crystal	space group	theory	result
GaGd2Ge	Amm2	r2SCAN	R(450 nm) 44 %; R(550 nm) 45 %; R(633 nm) 45 %; R(650 nm) 45 %
CoGe2	Fm-3m	r2SCAN	C11 190 GPa; C12 115 GPa; C44 43.3 GPa
Zn3PtPd	Cmcm	r2SCAN	Pd 4d PDOS at E_F (states/eV/Pd atom) 0.22; Pt 5d PDOS at E_F (states/eV/Pt atom) 0.26; Zn 3d PDOS at E_F (states/eV/Zn atom) 0.007
IrZr2As	P2_1/m	r2SCAN	ε_2 at 3 eV excluding the intraband (Drude) term 17; ε_2 at 5 eV excluding the intraband (Drude) term 12